Mo(NH)Br₄ adsorbed on the Mo/N-terminated (001) surface of β-Mo₂N
functional: rev-vdW-DF2
shortest bond from adsorbate Mo to surface Mo: 2.88 Å
shortest bond from adsorbate Br to surface Mo: 2.57 Å
shortest bond from adsorbate N to surface Mo: 2.00 Å
longest Mo-Br bond length within the adsorbate: 2.73 Å
Mo-N bond length within the adsorbate: 1.87 Å
N-H bond length within the adsorbate: 1.03 Å

Mo(C₆H₆) on O/Mo(110) at an O precoverage of 8.0 atoms/nm², supercell area of 1.12 nm²
functional: rev-vdW-DF2
shortest bond from adsorbate Mo to surface Mo: 2.54 Å
longest Mo-C bond length within the adsorbate: 2.35 Å
longest C-C bond length within the adsorbate: 1.43 Å

Mo(N(CH3)2) adsorbed on Si-terminated Mo3Si(110)
functional: rev-vdW-DF2
shortest bond from adsorbate Mo to surface Mo: 2.33 Å
shortest bond from adsorbate Mo to surface Si: 2.58 Å
shortest bond from adsorbate N to surface Si: 1.90 Å
Mo-N bond length within the adsorbate: 2.23 Å
C-N bond length within the adsorbate: 1.48 Å